First-principles data

[HSE03] hexagonal SrCuSi (P63/mmc, no. 194): theoretical E_g = 0.00 eV
[PBEsol+U] tetragonal AgMn2InTe4 (I-42m, no. 121), under biaxial strain of +0.75% in the (001) plane: theoretical E_g = 1.14 eV